Calculated properties

Within r²SCAN+U, Ba2CuRuO6 in I4/mmm is found to have a largest spin moment within a sphere of 1.06 μB.
Within r²SCAN + spin-orbit coupling, Sb2AsS2 in C2/m is found to have a valence spin splitting of 0.00 meV, a valence spin splitting coefficient α of 0.00 eV Å, a conduction spin splitting of 0.00 meV and a conduction spin splitting coefficient α of 0.00 eV Å.